Computed values

Calculations on a neutral Al vacancy in CaPtZnAl2 in I4mm, tetragonal (25-atom cell, from the pure elements) with hybrid DFT (HSE06) (remark: doubtful: it includes the strain energy of another functional's geometry) yield a defect formation energy of 1.77 eV.
With DFT (r2SCAN), we obtain for neutral antisite Zr on the Ge sublattice in ZrGe2Si3N8 in Imm2, orthorhombic (28-atom cell, from the pure elements) a defect formation energy of -2.41 eV.
With PET-OMat-S (machine-learned potential), we obtain for neutral antisite W on the Mo sublattice (site 2 of 3) in Ta2W2Mo3P7 in P3m1, trigonal (56-atom cell, from the pure elements) a defect formation energy of 0.47 eV.
With hybrid DFT (HSE06), we obtain for the neutral Ga self-interstitial in CaGa2Al in Pnma, orthorhombic (32-atom cell, from the pure elements) (remark: doubtful: it includes the strain energy of another functional's geometry) a defect formation energy of 0.94 eV.